First-principles data

Te2Se in C2
functional: r2SCAN+D3(BJ)
energy of mixing from Se and Te in the P3121 structure: -18.63 meV/atom